## ligand exchange [Mo(OH)4(H2O)2] + C6H8O7 → [Mo(C6H6O7)(OH)2(H2O)] + 3 H2O in water, ligand, in any protonation state: citrate
ωB97M-V/SMD//B3LYP-D4 with no outer waters results
remark: not checked against measurements, and ωB97M-V/SMD's mean absolute error on binding constants is 9.3 log units
base-10 logarithm of the equilibrium constant at 25 °C: 12.0
standard free energy of reaction (ΔG°_r, 25 °C): -68.6 kJ/mol

## SiH3Cl on CoSi2(111), Si-terminated, precovered with iPr-amd (1.3 nm⁻²), 1.49 nm² cell, iPr-amd: N,N'-diisopropylacetamidinate
rev-vdW-DF2 results
remark: this method missed its lab check on clean surfaces
adsorption energy ΔE_ads (exothermic negative): -0.38 eV

## single Ag adatom at a densely packed step edge of Ta(110)
transition-state theory on r²SCAN+rVV10 with PBEsol's prefactor results
remark: this method missed its lab check on barriers; the program warned about an electronic state; the slab's magnetism may be an artefact
per-path rate constant for interlayer hopping down the step at 25 °C: 530 s⁻¹
per-path rate constant for interlayer hopping down the step at 100 °C: 40000 s⁻¹
per-path rate constant for interlayer hopping down the step at 250 °C: 5.5e+06 s⁻¹
per-path rate constant for interlayer hopping down the step at 400 °C: 8.5e+07 s⁻¹

## pristine (110) facet of rutile-type TiO2, surface Ti atom (bonded to 5 O, and to S of the adsorbate; 1.0 Å below the adsorbate-free surface's top heavy atom) beside the adsorbed product of the step H2S → SH* + H* (H2S dissociates at a bond to H), at a coverage of 0.87/nm²
r²SCAN ΔSCF on r²SCAN+rVV10 geometries results
remark: its lab check passed, but had no case like this; its calibration, in a metal, may not carry over; the product may have lower forms; less sure for a transition metal in a compound
Ti 2p3/2 core-level binding energy (CLBE, from the surface's pre-adsorption vacuum level, aligned to one measured peak): 463.64 eV

## cubic zinc telluride, Al(Zn) defect, defects of charge +1 at 1×10²⁰ cm⁻³, 300 K, single-mode relaxation time approximation, no scattering by free electrons or holes
HSE06 (partly with r²SCAN force constants) + T-matrix and Boltzmann transport results
remark: the same calculation in r2SCAN missed its lab check on dopants that give free carriers; the defect's scattering is probably a little low
upper cutoff frequency for 50% of the cumulative phonon thermal conductivity: 0.94 THz
phonon MFP Λ at κ_cum/κL = 50%: 450 nm

## surface reaction NH2* + O* → NH* + OH* on an Al/Cu-terminated η2-CuAl(001) slab in the b < c < a axis setting
harmonic transition-state theory on rev-vdW-DF2 results
remark: this method missed its lab check on barriers
log10 of the forward rate coefficient in s⁻¹ per surface site at 200 °C, for unit coverages of the reactants: 2.6
log10 of the forward rate coefficient in s⁻¹ per surface site at 300 °C, for unit coverages of the reactants: 4.4
log10 of the forward rate coefficient in s⁻¹ per surface site at 400 °C, for unit coverages of the reactants: 5.6
lg(k_rev/s⁻¹) at 300 °C, site-normalised, unit coverages: 10.1

## B_Si–H complex near the Si(001)/Si4O5N2 interface, 7.7 Å deep in Si, measured from interface 1
hybrid DFT (HSE06) results
remark: one site in one model; one charge is only metastable; the passivant doesn't stay bonded at the defect; this method missed its lab check
ε(-1/-2) − E_VBM, Si: 1.38 eV

## palladium monosilicide (PdSi) (space group #62), freestanding 1.84-nm-thick (001)-oriented thin film, 24 atomic layers thick, terminated on each side by Si 0.73 Å above the next Pd plane before relaxation, current in the [010] direction at 300 K
PBEsol on rescaled r²SCAN geometries results
remark: not checked against measurements
G_ball/W (ΔEF = -0.2 eV): 12.1 G₀/nm
G_ball/W (ΔEF = -0.1 eV): 11.5 G₀/nm
G_ball/W (ΔEF = +0.1 eV): 11.0 G₀/nm
G_ball/W (ΔEF = +0.2 eV): 11.1 G₀/nm